Calculated properties

ordered W0.6Mo0.4(100) surface in C2/m, 6.5 Å film
functional: PET-OMat-S (machine-learned potential)
surface formation energy: 3.45 J/m^2

ZrCuSiP in P4/nmm, (100) surface, 5.3 Å film
functional: DFT-PBEsol
surface formation energy: 2.10 J/m^2

Ba3Al2Si2 in Immm, (010) surface, 10.2 Å film
functional: PET-OMAD-S (machine-learned potential)
surface formation energy: 0.59 J/m^2

ordered AlP0.2As0.8(010) surface in Cm, 8.0 Å film
functional: PET-MAD-S 1.6 (machine-learned potential)
surface formation energy: 0.86 J/m^2

CoAl2(10-10) surface in P-3m1, 9.5 Å film
functional: MACE-MPA-0 (machine-learned potential)
surface formation energy: 1.14 J/m^2

GaAl2Sb3(11-20) surface in P3m1, 4.4 Å film
functional: DFT (LDA)
remark: doubtful: it includes the strain energy of another functional's geometry
surface formation energy: 0.60 J/m^2

Y4CdAs4S(11-20) surface in R3m, 9.0 Å film
functional: DFT-PBE
surface formation energy: 0.61 J/m^2

B20 nickel monosilicide(001) surface, 11.2 Å film
functional: DFT-PBEsol
surface formation energy: 1.07 J/m^2

Mg2AgZn(110) surface in Fm-3m, 11.7 Å film
functional: DFT (r2SCAN)
surface formation energy: 0.85 J/m^2

ordered NbAs0.5P0.5(010) surface in Imm2, 5.1 Å film
functional: DFT-PBE
remark: doubtful: it includes the strain energy of another functional's geometry
surface formation energy: 2.51 J/m^2

B20 manganese monosilicide(001) surface in P213, 9.0 Å film
functional: PET-OMat-S (machine-learned potential)
surface formation energy: 2.07 J/m^2

TaMoCN(11-20) surface in P3m1, 4.4 Å film
functional: r2SCAN+SOC
remark: doubtful: it includes the strain energy of another functional's geometry
surface formation energy: 2.91 J/m^2